Calculated properties

According to r²SCAN+SOC, Lu_Ti (8-fold site) in Mn5Si3-type pentatitanium trisilicide (1 in 20) has an energy of substitution of 1.63 eV.
At the PBEsol level, N_S in rhombohedral Sc2GeS (R-3m) (1 in 7) shows an energy of substitution of 1.33 eV.
According to PET-MAD-S 1.6 (machine-learned potential), As substituting for Si in CaPdAlSi2 (I-4m2) (1 in 18) has an energy of substitution of -0.14 eV.
At the vdW-DF2 level, In_Po in cubic Rb2PoBr6 (Fm-3m) (1 in 4) (remark: doubtful: it includes the strain energy of another functional's geometry) shows an energy of substitution of -0.20 eV.
At the r²SCAN+rVV10 level, Li_Pd in tetragonal Y2RhPd (P4/mmm) (1 in 8) shows an energy of substitution of 1.82 eV.
At the r2SCAN level, Mo_V in tetragonal VCr3 (P4/mmm) (1 in 8) shows an energy of substitution of 0.46 eV.
At the HSE06 level, Sb_Nb (site 5 of 5) in monoclinic Nb5CrCN5 (Pm) (1 in 10) (remark: not the ground state; doubtful: it includes the strain energy of another functional's geometry) shows an energy of substitution of 6.12 eV.
According to HSE06, Ru_Pt (site 2 of 4) in monoclinic TiPt4Ni3Si8 (Pm) (1 in 8) (remark: doubtful: it includes the strain energy of another functional's geometry) has an energy of substitution of 0.12 eV.
At the r²SCAN+D3(BJ)-ATM level, Te_P in tetragonal AgCu5P (P4/mmm) (1 in 4) shows an energy of substitution of 1.53 eV.
At the PET-OMat-S (machine-learned potential) level, I_Se in monoclinic Cu5Se2O (P2_1/m) (1 in 8) shows an energy of substitution of 0.51 eV.
According to optB86b-vdW, Ga_Ag in cubic PtAg3 (Pm-3m) (1 in 24) (remark: doubtful: it includes the strain energy of another functional's geometry) has an energy of substitution of -1.18 eV.
According to HSE06, Co substituting for Rh (site 2 of 2) in NbRh (Pmma) (1 in 12) (remark: doubtful: it includes the strain energy of another functional's geometry) has an energy of substitution of 1.82 eV.